DFT results

With PET-OMAD-S (machine-learned potential), we obtain for CaMg3Se4 (Pm-3m, #221) an E_form of -1.42 eV per atom.
With LDA, we obtain for ZnAl2SnAs4 (I-42m, #121) (remark: without LO-TO splitting) an ω_max(Γ) of 365 cm^-1.